DFT results

| Crystal | Space group | Case | Theory | Remark | Result |
|---|---|---|---|---|---|
| bare Pt(111) substrate | - | ordered monolayer of the carboxylic acid C19H38O2 (R-COOH → RCOO* + ½ H2, R = octadecyl), 4.28 molecules per nm², 2 per cell | rev-vdW-DF2 | this kind of calculation missed its lab check | monolayer thickness (from the uncoated surface's top atom to the molecules', not counting H) 19.7 Å |
| the gas-phase ligand exchange InF3 + Al(N(CH3)2)3 → In(N(CH3)2)F2 + Al(N(CH3)2)2F | - | - | ωB97X-D3(BJ) | - | In-F distance (reacting bond in the first reactant) 1.92 Å; In-F Mayer bond order (reacting bond in the first reactant) 0.91; Hirshfeld charge on the In in the first reactant 0.99 e; Al-N distance (reacting bond in the second reactant) 1.78 Å; Al-N Mayer bond order (reacting bond in the second reactant) 1.11; Hirshfeld charge on the Al in the second reactant 0.58 e |
| reaction MoF2* + H* → MoF* + HF* on Mo/Si-terminated tetragonal MoSi2(110) | - | - | r²SCAN+rVV10//rev-vdW-DF2 | this method puts whole depositions too far uphill | reaction energy (each species adsorbed separately) 1.43 eV |
| anatase (TiO2) | - | Bi-for-Ti substitution (Bi(Ti)), net spin 1 μB at charge 0 and 0 μB at charge -1 | DD-r²SCAN | one charge is never the lowest (negative U); the host also self-traps holes; such barriers missed their lab check, and real ones can be far lower | classical capture barrier from the configuration-coordinate curves (hole capture at charge -1) 0.90 eV; Marcus capture barrier (hole capture at charge -1) 0.72 eV |
| Ti45B30N25 (amorphous) | - | melt-quenched, atoms at rest | PBEsol + Kubo-Greenwood | the same calculation in r2SCAN missed its lab check on glasses; some light atoms bonded to each other; a learned potential made the glass | residual resistivity 222 μΩ cm |
| amorphous In-Ga-Zn oxide (In:Ga:Zn = 1:3:2) | - | Ga atom (bonded to 4 O; 2.94 Å from the defect) at interstitial H (charge +1; as a hydroxyl; nearest metals Zn at 2.3 Å, In at 2.6 Å, Ga at 2.8 Å, Zn at 2.9 Å and Ga at 2.9 Å) | r2SCAN | not checked against measurements; a learned potential made the glass; includes a lasting rearrangement of the glass; without the cell's charged background, about 0.2 eV higher per unit of positive charge; with the core hole its sign may differ | initial-state Ga 1s binding-energy shift (relative to its element's mean in the defect-free film) -0.31 eV; initial-state Ga 1s binding-energy shift (relative to the same atom without the defect) -0.10 eV |
| a-GaZnO (Ga:Zn = 1:1) | - | O atom (bonded to 2 Ga and 1 Zn at 1.87 to 1.95 Å), defect-free, quenched sample 8 | r2SCAN | such values missed their lab check; a learned potential made the glass | quadrupole coupling C_Q of ¹⁷O 5.69 MHz; field-gradient asymmetry η 0.59 |
| amorphous SiO2 with 4.1 OH per nm² | - | reaction (O)2Si(SiCl3)Cl* + H2O → (O)2Si(SiCl3)(OH)* + HCl (co-reactant's ligand exchange; following O-H* + Si2Cl6 → O-Si(SiCl3)Cl2* + HCl and then O-H* + O-Si(SiCl3)Cl2* → (O)2Si(SiCl3)Cl* + HCl; the grafted Si is bonded to two O of the surface; SiCl3 = trichlorosilyl), 1.45 nm² cell | transition-state theory on HSE06-D3(BJ)//r²SCAN+rVV10 with a ωB97M-V cluster correction | r2SCAN+rVV10 missed its lab check on barriers; a higher saddle may lie on the way; one patch of a glass that a learned potential made | log10 of the rate constant of crossing the barrier in s⁻¹ (from the adsorbed state, 300 °C) 4.5; log10 of the rate constant of crossing the barrier in s⁻¹ (from the adsorbed state, 400 °C) 5.5 |
| InAs | F-43m | under a constant hydrostatic pressure of 8 GPa, in tension along [111], other stresses relaxed, stress and strain counted from the hydrostatic state | r2SCAN | - | strain enthalpy (at 15% tensile strain) 183.0 meV/atom; strain enthalpy (at 17.5% tensile strain) 243.9 meV/atom; strain enthalpy (at 20% tensile strain) 309.6 meV/atom; strain enthalpy (at 22.5% tensile strain) 377.7 meV/atom; strain enthalpy (at 25% tensile strain) 445.9 meV/atom; strain enthalpy (at 27.5% tensile strain) 512.6 meV/atom |
| wurtzite GaN | - | N-on-Ga antisite defect (N(Ga)), charge -2, spin 1, about C1 symmetry, nucleus: Ga with 4 N at 1.91 to 1.94 Å, 2.72 Å from the atom with the most spin | r²SCAN on HSE06 geometries | the state is in doubt; the ground state is unsure | quadrupole coupling eQVzz/h of ⁶⁹Ga 22.4 MHz; net spin on the atom (in its Voronoi cell) 0.050 electrons |
| β-phase Si3N4 (0001) surface with areal densities of 6.0 NH2/nm² and 6.0 NH/nm² | - | band of the Si-N stretch of NH2 bonded to Si (mixed with the motion of the slab's own bonds; 4 modes per cell) at the reacting site after the step Mo(CO)6 → Mo(CO)5* + CO, 1.5 nm² cell | r²SCAN+rVV10 | the product may have lower forms | mean length of the stretching bonds 1.724 Å; Cartesian force constant between the bond's two atoms (along the bond) 20.6 eV/Å²; share of the named motion in the band 75 % |
| clean (-111) face of ZrO2 in the monoclinic phase | - | O atom (in C12H10Co2O6; bonded to C; one of 4 alike) of reacted dicobalt hexacarbonyl tert-butylacetylene (rearranged), coverage 0.75 per nm² | HSE06 ΔSCF on r²SCAN+rVV10 geometries | its lab check passed, but had no case like this; other products may be lower; less sure, as electrons probably drifted into a level that the hole pulls down | core-level O 1s binding energy (from the vacuum level of the adsorbate-free surface, calibrated to one measured line) 539.12 eV; core-level O 1s binding-energy shift (relative to the substrate's own line) 3.95 eV |
| surface-fluorinated monoclinic HfO2(001) bearing 7.6 bridging fluorine atoms per square nanometer | - | surface O atom (bonded to 2 Hf, and to C of the adsorbate; 0.1 Å below the adsorbate-free surface's top heavy atom) beside reacted hexafluorobutadiene (split into C4F5 (on Hf and O) and F (on Hf)), coverage 0.95 per nm² | PBEsol ΔSCF on r²SCAN+rVV10 geometries | its lab check passed, but had no case like this; one of several forms of this termination; the surface is metastable, as it has a lower form; other products may be lower | core-level O 1s binding energy (from the vacuum level of the adsorbate-free surface, calibrated to one measured line) 538.27 eV; core-level O 1s binding-energy shift (relative to the substrate's own line) 1.76 eV |
| Ho-doped monoclinic HfO2 (P21/c) with Ho on 12.5% of cation sites and charge-compensating vacancies on 3.12% of O sites | - | stress-free, one quasi-random Hf28Ho4O62 cell | HSE06 | not checked against measurements | mean optical permittivity 4.16 |
| adsorbate-free Mo(110) | - | band of the wag of CH2 bonded to C and two Mo (mixed with the wag of CH2 bonded to C and three Mo; one mode per cell) at the reacting site after the step Et* → CH2=CH2* + H* (earlier: Et is adsorbed alone), 1.1 nm² cell | r²SCAN+rVV10 | not checked against measurements; the product may have lower forms | infrared intensity (per cell, field normal to the surface) 3.4 km/mol |
| In-for-P substitution near the interface of pseudomorphic In0.5Ga0.5As on InP(001) | - | 5.2 Å into the InP from interface 1, at a site bonded to 4 In | HSE06 | one site in one model; this method missed its lab check | isotropic In-115 hyperfine coupling of the atom with the most spin (charge state 0) -138.3 MHz |
| Ge(111) with a monolayer of H (one on each outermost Ge atom) | - | etch step (*Ge)2Ge(OH)2 + H2O(g) → (*Ge)Ge(OH)3 + *GeH (H2O breaking the Ge-Ge back bond; once the site has reacted with 1 H2O), 1.25 nm² cell | r²SCAN+rVV10 | - | change in the cell's outward dipole (at the transition state, from the surface before the step) 0.07 e Å; Hirshfeld charge of the reacting O atom (at the transition state) -0.18 e; Hirshfeld charge of the reacting H atom (at the transition state) 0.03 e; change in the cell's outward dipole (with the products adsorbed, from the surface before the step) 0.07 e Å |
| loss of CH3 from surface-bound AlMe2Cp, with both fragments left adsorbed, on Al/Rh-terminated RhAl(110) | - | - | harmonic transition-state theory on optB88-vdW//rev-vdW-DF2 | the same calculation in rev-vdW-DF2 missed its lab check on barriers; an adsorbate's ring lies on the surface, and has nearly left its metal | log10 of the forward rate constant in s⁻¹ (200 °C) 11.2; log10 of the forward rate constant in s⁻¹ (300 °C) 11.5; log10 of the forward rate constant in s⁻¹ (400 °C) 11.7; log10 of the backward rate constant in s⁻¹ (300 °C, per site at unit coverages) 9.6 |
| N2 adsorbed on Ir(111) precovered with 2.5 Me-amd per nm² | - | 1.61 nm² cell, Me-amd: N,N'-dimethylacetamidinate | rev-vdW-DF2 | this method missed its lab check on clean surfaces | adsorption energy (negative if bound) -0.61 eV |
| bare bixbyite In2O3(111) | - | etch step SOCl2(g) → Cl (on 2 In) + SOCl (on 1 In and 1 O), with the surface's In-O parted (SOCl2 breaking its S-Cl bond), 1.78 nm² cell | transition-state theory on r²SCAN+rVV10 | not checked against measurements | log10 of the rate constant of crossing the barrier in s⁻¹ (from the adsorbed state, 25 °C) 9.6; log10 of the rate constant of crossing the barrier in s⁻¹ (from the adsorbed state, 250 °C) 11.0; log10 of the rate constant of crossing the barrier in s⁻¹ (from the adsorbed state, 600 °C) 11.7 |
| bare Al(111) substrate | - | ordered monolayer of the amine C10H6F17N (R-NH2 → RNH2*, R = 1H,1H,2H,2H-perfluorodecyl), 2.42 molecules per nm², 1 per cell | optB88-vdW on rev-vdW-DF2 geometries | not checked against measurements; a thicker slab binds a little more weakly | reaction energy per molecule (from the uncoated surface and the gas, negative if favourable) -1.92 eV |
| t-HfO2:Tb (P42/nmc) with 6.25% Tb on the cation sublattice and 1.56% charge-compensating V_O on the O sublattice | - | stress-free, one quasi-random Hf30Tb2O63 cell | r²SCAN+rVV10 | - | mean Born effective charge of Tb 4.02 e; mean Born effective charge of Hf 5.25 e; mean Born effective charge of O -2.63 e |
| gas-phase silylation Ru(CH2CHCH2)2(cod) + SiH4 → Ru(CH2CHCH2)(SiH3)(cod) + CH3CHCH2 | - | cod: 1,5-cyclooctadiene | ωB97M-V//ωB97X-D3(BJ) | not checked against measurements | reaction enthalpy at 298 K 22.3 kJ/mol; Gibbs energy of reaction at 100 °C and 1 bar -3.4 kJ/mol; Gibbs energy of reaction at 200 °C and 1 bar -9.9 kJ/mol; Gibbs energy of reaction at 300 °C and 1 bar -16.5 kJ/mol; Gibbs energy of reaction at 400 °C and 1 bar -22.9 kJ/mol |
| MgF2 surface with (110) orientation | - | reaction Mg* + 2 F* + 2 Si(CH3)3(OCH3)(g) → Mg vacancy + Mg(OCH3)2(g) + 2 SiF(CH3)3(g) at a top Mg atom (originally bonded to 5 F), 1.58 nm² cell | rev-vdW-DF2//r²SCAN+rVV10 | r2SCAN+rVV10 missed its lab check on which materials etch | overall reaction energy per atom removed 5.77 eV |
| an extra Ti atom in amorphous Si3N4 | - | mean over cells' lowest sites | HSE06 on r²SCAN geometries | not checked against measurements; a learned potential made the glass; the guest binds to a flaw of the glass in some cells; inside a band | transition level above valence band (+4/+3) -0.13 eV |
| a-In–Ga–Zn–O with cation ratio In:Ga:Zn = 1:2:1 | - | In atom (neighbours O at 2.09, 2.14, 2.14 and 2.14 Å; nearest metal Ga at 3.13 Å; 1.73 Å from the defect) with the most spin in its sphere at an O vacancy with one H 3.7 Å away (charge 0; as H on metal; the missing O was bonded to 1 In and 2 Ga; the metals nearest to the vacant site are In at 1.7 Å, Ga at 1.8 Å, In at 2.7 Å, Ga at 2.8 Å and Ga at 3.2 Å) | HSE06 on r²SCAN geometries | a learned potential made the glass; it may ionize in a larger cell; this form is never the stable one in HSE06 | net s spin on the atom (in its PAW sphere) 0.085 electrons; net p spin on the atom (in its PAW sphere) 0.054 electrons; net d spin on the atom (in its PAW sphere) 0.010 electrons |
| Si(110) with a monolayer of H (one on each outermost Si atom) | - | etch step (*Si)(*SiH)2SiBr + Br2(g) → (*Si)(*SiH)SiBr2 + *SiHBr (Br2 breaking the Si-Si chain bond), 1.25 nm² cell | r²SCAN+rVV10 | not checked against measurements | adsorption energy before reaction (negative if bound) -0.33 eV; reaction energy (from the separated reactants to the product, at the best site found) -0.65 eV |
| the gas-phase ion-pair formation e⁻ + TeH(SMe) → TeH⁻ + SMe⁺ (rearranged) + e⁻ | - | - | B2GP-PLYP-D3(BJ)//ωB97X-D3(BJ) | not checked against measurements | thermochemical threshold energy at 0 K 7.99 eV |
| Ta | P42/mnm | S trapped at a vacancy, the lowest of the inequivalent Ta sites, vacancies in equilibrium, under 1 bar of S2, if no compound forms | r2SCAN | not checked against measurements; beyond the dilute limit, so only a formal value | log10 of the solubility in S atoms per host atom (100 °C) 10.4; log10 of the solubility in S atoms per host atom (400 °C) 3.4; log10 of the solubility in S atoms per host atom (800 °C) 0.2 |
| non-crystalline La2Si2O7 | - | reaction Si-O + HF → Si-F + H-O of one molecule with one Si-O bond, at one 1.61 Å bond picked for a low transition state, with the attacked Si bonded to 4 O, and the leaving O to 1 Si and 2 La at angles of 121° and 125° to the bond, at the transition state | r²SCAN+rVV10 | a learned potential made the glass; other bonds change too; the attacked bond doesn't fully break | distance from the attacked Si to the leaving O 1.64 Å; distance from the attacked Si to the molecule's F 2.74 Å; distance from the molecule's F to the transferred H 1.07 Å; distance from the leaving O to the transferred H 1.32 Å |
| fluorinated wurtzite ZnO(10-10) with 11.9 F/nm² | - | ligand transfer F* + SiBr(CH3)3 → Br* + SiF(CH3)3, which hands Br to a top Zn atom (originally bonded to 4 F and 1 O), 1.34 nm² cell | transition-state theory on rev-vdW-DF2//r²SCAN+rVV10 | r2SCAN+rVV10 missed its lab check on barriers; the barrier may be largely the molecule's release from another site; the surface is metastable, as it has a lower form | log10 of the rate constant of crossing the barrier in s⁻¹ (from the adsorbed state, 150 °C) 4.1; log10 of the rate constant of crossing the barrier in s⁻¹ (from the adsorbed state, 250 °C) 5.7; log10 of the rate constant of crossing the barrier in s⁻¹ (from the adsorbed state, 350 °C) 6.8 |
| NH3 adsorbate on NiAl(100), Al-terminated | - | - | RPBE//rev-vdW-DF2 | the same calculation in rev-vdW-DF2 missed its lab check | adsorption energy (negative if bound) -0.91 eV |